Computed values

crystal  symmetry  case  method  remark  result
W9TeO30  P21/m  -  HSE  -  net moment 0.0 μB/atom
Sn6Cu3Ir8Zr7Sc3Li4Sb4  Cm  -  r²SCAN  -  static permittivity 27
ordered MgSe0.5S0.5  R-3m  -  HSE  -  computed least direct gap 3.74 eV; computed band gap with spin-orbit coupling 2.77 eV
NaSr2YCu2Zn2  P-6m2  -  r2SCAN+rVV10  -  density 3.97 g/cm³; energy above competing phases 32 meV/atom; cohesive energy 2.79 eV/atom; states at Fermi level 0.60 per eV per atom
Bi8MgCa15I8  Pc  neutral missing I atom, I-rich conditions  r2SCAN+rVV10  -  defect formation energy 3.7 eV
SnCdNa2Te4  I-4  -  HSE  -  computed band gap 1.9 eV
NdNb3O9  Pna21  -  HSE  4f levels left out  computed band gap 3.6 eV
Mo12Ir3Bi5O48  R3  -  r²SCAN  -  shear modulus 13 GPa; Young's modulus 34 GPa